First-principles data

SnTi2N (P6_3/mmc, #194) | DFT-r2SCAN | mass per unit volume: 6.55 g/cm³ | ΔE vs. competing phases: 9 meV/atom | cohesive energy (E_coh): 5.51 eV/atom | DOS at the Fermi level: 0.72 per eV per atom
Co2TaGa (Fm-3m) | r2SCAN+rVV10 | magnetization M: 0.50 Bohr magnetons per atom
Ti2ON2 (P1, #1) | DFT-HSE06 | calculated minimum direct energy gap: 2.10 eV
Zr4ZnGa3 (Pmm2), (112) surface | DFT-r2SCAN | surface energy σ: 1.83 J m-2